DFT results

Crystal; Symmetry; System; Method; Remark; Result
As₃Ba₂Pd₂Pt₂; I-4m2; cell parameters taken from Ba₂Pt₂Pd₂P₃; HSE12s; doubtful; N(E) within ~0.2 eV of EF 0.280 states/eV per atom
Co₄TaTi₃; R-3m; -; BEEF-vdW; doubtful: a missing or small moment may come from starting with too little spin, or none; N(E) within ~0.2 eV of EF 1.123 states/eV per atom
mitrofanovite Pt₃Te₄; -; external pressure of 1 GPa; MGGAC; -; N(E) within ~0.2 eV of EF 0.301 states/eV per atom
AgAl₃Ti; P3m1; external pressure of 5 GPa; LAK; -; N(E) within ~0.2 eV of EF 0.541 states/eV per atom
Co₂FeGa₄; I4/mmm; (001)-plane biaxial strain: +2.4%; DFT-r2SCAN; doubtful; "N(E) within ~0.2 eV of EF 0.322 states/eV per atom; spin polarization around the Fermi energy -64.76 %; largest atomic spin magnetic moment 1.920 Bohr magnetons"
Pd₄PtSe; C2/m; cell parameters taken from Pd₄PtTe; MGGAC; -; N(E) within ~0.2 eV of EF 1.132 states/eV per atom
FeLa₂ScSe₆; Fm-3m; cell parameters taken from La₂FeAlSe₆; DFT-r2SCAN; -; "N(E) within ~0.2 eV of EF 0.542 states/eV per atom; spin polarization around the Fermi energy -88.69 %"
AlSbSe₂Te; P3m1; -; vdW-DF3-opt2; -; N(E) within ~0.2 eV of EF 0.040 states/eV per atom
W; Fd-3m; (001)-plane biaxial strain: +2.25%; MN12-SX; -; N(E) within ~0.2 eV of EF 0.758 states/eV per atom
Nb₂Se₆W; C2/m; -; rVV10; doubtful; N(E) within ~0.2 eV of EF 0.344 states/eV per atom
Br₂PdTe₆; P-1; -; DFT (LDA); -; N(E) within ~0.2 eV of EF 0.278 states/eV per atom
N₂Zr₃; R-3c; -; DFT-PBEsol; -; N(E) within ~0.2 eV of EF 0.442 states/eV per atom
monoclinic NbTe₂; C2/m; (100)-plane biaxial strain: -1%; HLE17; -; N(E) within ~0.2 eV of EF 0.472 states/eV per atom
Al₆TiW; C2/m; -0.5% uniaxial deformation along [100]; DFT-PBEsol; -; "N(E) within ~0.2 eV of EF 0.236 states/eV per atom; E(ε) − E(0) 0.308 meV per atom; uniaxial stress (tension positive) -1.258 GPa"
Co₂Ge₃V₃W; Amm2; -; DFT-r2SCAN; -; N(E) within ~0.2 eV of EF 0.778 states/eV per atom
Ag₂Co₅Ni₃; Amm2; -; DFT-PBEsol; -; "N(E) within ~0.2 eV of EF 1.161 states/eV per atom; spin polarization around the Fermi energy -73.21 %; largest atomic spin magnetic moment 1.767 Bohr magnetons"
Al₄Co₂Ru; R3m; -; DFT-PBEsol; doubtful: the average over energy may be far from the value at the Fermi level itself, and can even change the other way; N(E) within ~0.2 eV of EF 0.682 states/eV per atom
TlCuO2; P63/mmc; -; DFT-r2SCAN; doubtful: the average over energy may be far from the value at the Fermi level itself, and can even change the other way; N(E) within ~0.2 eV of EF 0.494 states/eV per atom
CoFeMn₂Ni₂; P3m1; -; DFT-r2SCAN; -; "N(E) within ~0.2 eV of EF 0.658 states/eV per atom; spin polarization around the Fermi energy -55.64 %; largest atomic spin magnetic moment 3.627 Bohr magnetons"
NbSSe₅Ti₂; P3m1; -; HSEsol; -; N(E) within ~0.2 eV of EF 0.285 states/eV per atom
W2Ru5Co; Amm2; -; DFT-r2SCAN; doubtful: the average over energy may be far from the value at the Fermi level itself, and can even change the other way; N(E) within ~0.2 eV of EF 0.836 states/eV per atom
AgRh₇; Fm-3m; -; DFT-r2SCAN; -; N(E) within ~0.2 eV of EF 1.458 states/eV per atom
W3Si2; P4/mbm; +2% biaxial strain in the (001) plane, other dimensions held; r2SCAN+SOC; -; "N(E) within ~0.2 eV of EF 0.500 states/eV per atom; E(ε) − E(0) 20.17 meV per atom; average in-plane stress (σxx + σyy)/2 (tensile > 0) 10.79 GPa"
MgNi₂Si₂Sr; P-3m1; cell parameters taken from SrMgPt₂Si₂; TPSS; -; N(E) within ~0.2 eV of EF 0.485 states/eV per atom